Calculated properties

Task: estimate the B3LYP-D4/C-PCM result for INT2 for Si–Ge bond cleavage in SiH₂(OH)-GeH₃ (SiGe cluster model) by aqueous NH₂O⁻ (3 further explicit waters, etchant at 1 mol/L, associative path; at this point: with the bond broken and a new group on the center).
Answer: Si-Ge bond distance (bond to the leaving group) 4.414 Å